Computed values

Calculations on LaV3O9 in P21/m with r²SCAN yield a mean Bader basin volume (La) of 17.9 Å³, a mean Bader basin volume (V) of 7.2 Å³ and a mean Bader basin volume (O) of 14.8 Å³. Calculations on rhombohedral CdMn$_3$I$_8$ in #166 with r2SCAN+U+rVV10 yield an electrons per atom (filled shells, Cd 4d) of 10, a band centre from the valence band top (filled shells, Cd 4d) of -8.03 eV, an electrons per atom (filled shells, Mn 3d) of 5.2, a band centre from the valence band top (filled shells, Mn 3d) of -3.87 eV, an electrons per atom (filled shells, I 5p) of 5.5 and a band centre from the valence band top (filled shells, I 5p) of -1.89 eV. Calculations on tetragonal ordered CuIn$_{0.5}$Ga$_{1.5}$ in #115 with r²SCAN yield a states at the Fermi level per eV per atom of its element (Cu 3d) of 0.084, a states at the Fermi level per eV per atom of its element (In 5s) of 0.065, a states at the Fermi level per eV per atom of its element (In 5p) of 0.26, a states at the Fermi level per eV per atom of its element (Ga 4s) of 0.082 and a states at the Fermi level per eV per atom of its element (Ga 4p) of 0.29. Calculations on tetragonal BaCu$_2$GaGe in #129 with r²SCAN yield an absorption of a small sphere in water (400 to 700 nm) of 27 μm²/μm³ and an absorption of a small sphere in water (700 to 1350 nm) of 5.5 μm²/μm³.